Calculated properties

crystal	symmetry	case	functional	remark	N(E) within ~0.2 eV of EF [states/eV per atom]
La₃Rh₂In₃(010) surface	C2/m, No. 12	thickness t = 7.2 Å	hybrid DFT (HSE06)	-	0.582
SrRhZn	P4/nmm	(100) surface, 11.2 Å film	HSE03	doubtful	0.436
LaRhIn	P6̄2m, No. 189	-	hybrid DFT (HSE06)	-	0.593
V₄N₃	I4/mmm, No. 139	-	DFT-PBEsol	-	0.655